Simulation summary

MACE-MPA-0 (machine-learned potential) gives spinel Mg$_2$VO$_4$ (remark: without LO-TO splitting) a top optical phonon of 744 cm-1.